DFT results

With PBE, we obtain for Li7NbO6 [R3] (+2% isotropic strain within the (10-10) plane) (remark: doubtful) a hole mass (harmonic mean over directions) of 1.317 m_e.
Calculations on KCO2 [Pbam] (+3% shear strain between [010] and [001]) with PBEsol (remark: doubtful) yield a hole mass (harmonic mean over directions) of 2.886 m_e.
With revPBE, we obtain for fluorite cadmium fluoride (using the CaF2 cell parameters) a hole mass (harmonic mean over directions) of 2.779 m_e.
Calculations on β-SrCN2 [R-3m] with PBEsol yield a hole mass (harmonic mean over directions) of 0.885 m_e.
With GFN1-xTB (tight binding), we obtain for GeSi3 [Pmm2] (remark: doubtful: the gap is so narrow that the bands may be inverted) a hole mass (harmonic mean over directions) of 0.236 m_e.
With r2SCAN, we obtain for LiBiO3 [R-3] (on the lattice of LiNbO3) (remark: doubtful) a hole mass (harmonic mean over directions) of 2.335 m_e.
With r2SCAN, we obtain for SnSi3C4 [Cm] a hole mass (harmonic mean over directions) of 0.660 m_e.
With PBE+U, we obtain for HfZr2TiO8 [Pm] (+3.6% axial strain in the [100] direction) a hole mass (harmonic mean over directions) of 2.622 m_e.